Calculated properties

compound	space group	case	functional	result
MnZnSe₂	R3m	-	r2SCAN	nearest neighbours (Zn–Se) 2.46 Å; nearest neighbours (Mn–Se) 2.51 Å
V₄ZrS₈	P6₃/mmc	-	r2SCAN	shear modulus 53.8 GPa; Young's modulus 128 GPa; Poisson ratio 0.19; density 3.96 g/cm³; hydrostatic bulk modulus 67.5 GPa; universal anisotropy index 0.11
GaYBa₂S₅	P1̄	-	r2SCAN+rVV10 shifted to the HSE06 gap	refractive index at 589 nm (at 48° from c) 2.32; refractive index at 589 nm (at 32° from a) 2.33; refractive index at 589 nm (along b) 2.37
SnNa₄Si₂Se₆	C2	119Sn Mössbauer spectrum	r2SCAN	isomer shift against CaSnO3 or SnO2 (Sn) 4.03 mm/s; quadrupole splitting (Sn) 0.05 mm/s; field gradient Vzz (Sn) -0.55 ×10²¹ V/m²; field gradient's asymmetry (Sn) 0.53
Rh3In2Sb	Cmcm	-	r2SCAN	nearest neighbours (Rh–Sb) 2.58 Å; nearest neighbours (Rh–In) 2.74 Å
CrGaTe₃	Pnma	-	r2SCAN+rVV10	mean Bader basin volume (Ga) 17.4 Å³; mean Bader basin volume (Cr) 12.5 Å³; mean Bader basin volume (Te) 39.1 Å³
ordered K₀.₂₅Na₀.₇₅H	I4/mmm	-	r2SCAN	volume 16 Å³ per atom
Sc6IrAg5	Immm	-	r2SCAN	mean Bader charge (Sc) 1.56 e; mean Bader charge (Ir) -2.50 e; mean Bader charge (Ag) -1.37 e
Be₅Rh₆Ta	Immm	-	r2SCAN	nearest neighbours (Rh–Be) 2.40 Å; nearest neighbours (Ta–Rh) 2.54 Å
Sn₂Al₂Ba₃	Immm	-	r2SCAN	field gradient Vzz (Al) -1.46 ×10²¹ V/m²; field gradient's asymmetry (Al) 0.10; quadrupole coupling size (Al) 5.19 MHz; highest NQR line (Al) 1.55 MHz; field gradient Vzz (Sn) -6.14 ×10²¹ V/m²; field gradient's asymmetry (Sn) 0.87
RuZr₃N	Cmcm	-	r2SCAN	absorption of a small sphere in water (400 to 700 nm) 14 μm²/μm³; absorption of a small sphere in water (700 to 1350 nm) 4.9 μm²/μm³
CrSbS₄	C2/m	-	r2SCAN+rVV10	electrons per atom (filled shells, Cr 3d) 4.7; band centre from the valence band top (filled shells, Cr 3d) -1.94 eV; electrons per atom (filled shells, Sb 5s) 1.4; band centre from the valence band top (filled shells, Sb 5s) -10.25 eV; electrons per atom (filled shells, Sb 5p) 2.4; electrons per atom (filled shells, S 3p) 4.5
Ta6W	C2/m	-	r2SCAN	width of hyperbolic range 0.00 eV; mean interband ε2 from 800 to 2500 nm 27
Zr₃O₃N₂	Cmcm	-	r2SCAN + spin-orbit coupling	r2SCAN gap with the coupling 3.26 eV
C₁₀H₁₂ClN₃O	P1̄	-	r2SCAN+rVV10	elastic constant (C44) 8.0 GPa; elastic constant (C55) 6.4 GPa; elastic constant (C66) 1.9 GPa; elastic constant (C14) 1.1 GPa; elastic constant (C15) 2.1 GPa; elastic constant (C16) 1.3 GPa
PdMoV₂	P4/mmm	-	r2SCAN + spin-orbit coupling	magnetic anisotropy constant -0.28 MJ/m³; magnetic anisotropy energy -0.051 meV per magnetic atom